DFT results

Calculations on an In atom (bonded to 5 O at 2.06 to 2.24 Å) in a-InGaZnO4 at a low density of 5.53 g/cm³ (defect-free quenched configuration #6) with r2SCAN with semicore states (remark: such values missed their lab check, which had only other elements; a learned potential made the glass) yield a quadrupole coupling C_Q of ¹¹⁵In of 199 MHz.

With LAK on r2SCAN geometries, we obtain for an In atom (neighbours O at 2.10, 2.14, 2.18 and 2.27 Å; H at 1.90 Å; nearest metal In at 3.27 Å; 1.9 Å from the defect) at an O vacancy holding one H (charge +1; as H on metal; the missing O was bonded to 3 In; nearest metals In at 2.1 Å, In at 2.2 Å, In at 2.3 Å, In at 3.5 Å and In at 3.8 Å) in amorphous 10:1:1 indium-gallium-zinc oxide (remark: such values missed their lab check, which had only other elements; a learned potential made the glass) a quadrupole coupling C_Q of ¹¹⁵In of 117 MHz and a field-gradient asymmetry η of 0.57.